{"formula": "BaPaPO₂", "sg": "P4mm, tetragonal", "xc": "r²SCAN", "electron effective mass m* [m_0]": 13.00}
{"formula": "C19H30I2N5Rh", "sg": "P1", "xc": "r²SCAN", "r²SCAN energy gap without spin-orbit interaction [eV]": 3.45}
{"formula": "Sr2AgSi", "sg": "P21/m", "xc": "r²SCAN", "λ_dip (reflectance) [nm]": 490, "minimum reflectance of the dip [%]": 38}
{"formula": "RbBa2SbO5", "sg": "Immm", "xc": "HSE06", "calculated bandgap energy [eV]": 4.22}